[DD-PBE0 on HSE06 geometries] α-GaN, pair made of a missing N atom and a Cd-on-Ga substitution, charge +1, spin 1/2, about Cs symmetry, nucleus: Ga with 4 N at 1.93 to 1.99 Å, 6.23 Å from the atom with the most spin, mean of 2 alike (remark: this charge is never the stable one): ⁶⁹Ga quadrupolar coupling constant CQ = 12.7 MHz, spin-up minus spin-down electron count in the atom's Voronoi cell = 0.004 electrons
[r²SCAN] amorphous In-Ga-Zn oxide (In:Ga:Zn = 2:1:3), O atom (bonded to 4 Zn; 3.21 Å from the defect) at an O vacancy holding one H (charge -1; as H on metal; the missing O was bonded to 3 In and 1 Zn; nearest metals In at 2.0 Å, In at 2.1 Å, Zn at 2.4 Å, Zn at 3.2 Å and Zn at 3.2 Å) (remark: not checked against measurements; a learned potential made the glass; it may ionize in a larger cell; metals trap two of the electrons, and in HSE06 such forms are almost never as stable as charge +1; includes a lasting rearrangement of the glass; without the cell's charged background, about 0.2 eV higher per unit of positive charge; with the core hole its sign may differ): O 1s binding energy shift without final-state effects, relative to the O average in the defect-free film = 0.01 eV, change in the atom's initial-state O 1s binding energy on introducing the defect = 0.06 eV